First-principles data

compound	space group	functional	Voigt–Reuss–Hill shear modulus [GPa]	VRH Young's modulus [GPa]	elastic modulus C11 [GPa]	elastic modulus C12 [GPa]	elastic modulus C13 [GPa]	elastic modulus C33 [GPa]
ZrPtS₄ (zirconium platinum sulfide)	No. 164	MACE-MPA-0+D3(BJ) (machine-learned potential)	24.90	62.73	156.9	46.07	14.06	35.95